Computed values

With HSE06-D3//r2SCAN+rVV10, we obtain for 2,2,6,6-tetramethyl-3,5-heptanedione (enol) adsorbed on Si(100)-(2×1), with one H on each dimer atom (coverage 0.42 per nm², reacted: C11H21O2 (with H from the surface, on Si)) (remark: not checked against measurements; other products may be lower) a reactive adsorption energy relative to the gas-phase molecule (negative = exothermic) of -1.45 eV.
Calculations on Hf(OMe)4 adsorbed on dried amorphous SiO2, with strained, exposed Si and 1.4 free OH per nm² (coverage 0.69 per nm², reacted: split into HfC3H9O3 (on O and Si) and CH3O (on Si), 1 Hf-O bond opened) with HSE06-D3//r2SCAN+rVV10 (remark: the same calculation in r2SCAN+rVV10 missed its lab check; one small patch, and a learned potential made the glass; counts from the monomer, though the vapour can be largely dimers; the surface is metastable, as it has a lower form; other products may be lower) yield a reactive adsorption energy relative to the gas-phase molecule (negative = exothermic) of -5.50 eV.